First-principles data

We ran BEEF-vdW on orpiment (As2S3) in P21/c and found that its v_L is 2.33 km/s, its transverse speed of sound is 1.30 km/s and its T_D is 113 K. As measured, As2S3 (amorphous) has a longitudinal speed of sound of 2.6 km/s (298 K), a transverse speed of sound of 1.49 km/s (290 K) and a Debye temperature of 450 K (calorimetric, glass, from Cp-T curves up to Tg, ±50 K, heat capacity curves).

We ran vdW-DF-cx on hexagonal CeCo₃B₂ in P6/mmm and found that its v_L is 6.65 km/s, its transverse speed of sound is 3.71 km/s and its T_D is 555 K. When CeCo3B2 (P6/mmm) is measured, the Debye temperature is 278 K (calorimetric, specific heat).

When kagome Fe₃Sn₂ is calculated with revPBE+D3, the v_L is 4.84 km/s, the transverse speed of sound is 2.77 km/s and the T_D is 366 K.

When hafnium indium carbide MAX phase in P6₃/mmc is calculated with vdW-DF2, the v_L is 4.53 km/s, the transverse speed of sound is 2.72 km/s and the T_D is 336 K. Experiment gives Hf2InC (P63/mmc) a Debye temperature of 330 K (211 MAX phase, calorimetric).